DFT results

## ordered Sc0.5In0.5N, (11-20)-oriented slab, about 7 Å thick
RPBE results
ionization energy: 4.4 eV

## t-Se, neutral Se vacancy, 27-atom cell, from the pure elements
GGA-PBEsol results
formation energy: 1.3 eV

## tetragonal ZnPbO2 in P4mm, No. 99, two-dimensional (2D) nanosheet, 2 layers
HSE06 hybrid DFT results
computed smallest direct gap: 3.255 eV

## tetragonal ordered Cd0.5Zn0.5Te in I-42d, No. 122, (110)-oriented surface, 4.5 Å film
GGA-PBEsol results
mean distance to the nearest neighbour: 2.612 Å
distance between the film's outermost nuclei: 2.950 Å
shortest distance between two atoms: 2.557 Å

## monoclinic ordered PdSi0.75Ge0.25 in Pm, No. 6
AM05 results
remark: doubtful: it includes the strain energy of another functional's geometry
formation energy: -0.6 eV/atom

## orthorhombic ZnCd3SeS3 in Pmm2, No. 25, N at the S position (next to 3 Cd and 1 Zn), 1 in 12
GGA-PBE results
lattice constant a: 4.114 Å
lattice constant b: 8.168 Å
lattice constant c: 5.852 Å
mean distance from the doped site to its 4 nearest neighbours: 2.138 Å
change in volume per atom: -2.965 %

## Hf2PtNiGe2 in P-4m2, neutral Ni-on-Pt antisite, 24-atom cell, from the pure elements
GGA-PBE results
formation energy: 0.8 eV

## orthorhombic ordered GaAs0.2Sb0.8 in Imm2, No. 44
GGA-PBE results
remark: doubtful
shear modulus (Hill average): 30.47 GPa
Young's modulus (Hill average): 75.23 GPa
Poisson's ratio (Hill average): 0.234
Vickers hardness (empirical estimate): 4.601 GPa
longitudinal speed of sound in a polycrystal: 4.082 km/s
transverse speed of sound in a polycrystal: 2.404 km/s

## rhombohedral Sn2ZnCdO6 in R3, No. 146, In at the Sn position (site 1 of 2), 1 in 8
GGA-PBEsol results
remark: doubtful
net spin moment of the cell: 0.996 μB

## monoclinic Ge4SSe2Te in Pm, No. 6, I at the Te position, 1 in 4
r2SCAN+rVV10 results
lattice constant a: 4.583 Å
lattice constant b: 3.816 Å
lattice constant c: 10.99 Å
mean distance from the doped site to its 3 nearest neighbours: 3.025 Å
change in volume per atom: -0.491 %

## orthorhombic Al4PN2As in Amm2, No. 38
GGA-PBEsol results
density of states within about 0.4 eV of the Fermi level: 0.142 states/eV per atom
energy of mixing from Al4P3As and Al4N3As in the Amm2 structure: 71.88 meV/atom

## orthorhombic BiCuSCl2 in Cmcm, No. 63, As at the S position, 1 in 6
PBE+D3(BJ) results
lattice constant a: 4.006 Å
lattice constant b: 12.50 Å
lattice constant c: 8.564 Å
mean distance from the doped site to its 2 nearest neighbours: 2.332 Å
change in volume per atom: 1.156 %